Simulation summary

Calculations on rock-salt HfC in Fm-3m with PET-OMat, Reuss's bound at 300 K, on a structure that the potential relaxed and DFT didn't yield a compression modulus of 231 GPa. Experiment gives it a bulk modulus of 241 GPa (298 K).